First-principles data

According to HSE, an Al atom occupying a Pt lattice site (Al_Pt) (4-fold site) in tetragonal Ba-Pt-Au-Ga compound Ba₂Pt₃AuGa₄ [P4̄m2, No. 115] (1/12 substitution) (remark: doubtful) has a substitution energy of 1.03 eV.

At the PET-OMat-S (machine-learned potential) level, a vanadium atom occupying a Mo lattice site (site 2 of 3) in monoclinic ordered W₀.₂₅Mo₀.₇₅S₀.₅Se₁.₅ [Pm, No. 6] (1/6 substitution) (remark: doubtful: it includes the strain energy of another functional's geometry) shows a substitution energy of -0.11 eV.